{"formula": "cubic NaF(100) on orthorhombic inverse perovskite Sr3SiO(010)", "xc": "r²SCAN+rVV10 with HSE06 band edges", "ΔE_v (NaF relative to Sr3SiO) [eV]": -6.58, "ΔE_c (NaF relative to Sr3SiO) [eV]": 1.57}
{"formula": "cubic CdSe(110) on post-perovskite CaPtO3(110)", "xc": "r²SCAN+rVV10 with HSE06 band edges", "ΔE_v (CdSe relative to CaPtO3) [eV]": -0.372, "ΔE_c (CdSe relative to CaPtO3) [eV]": -2.09}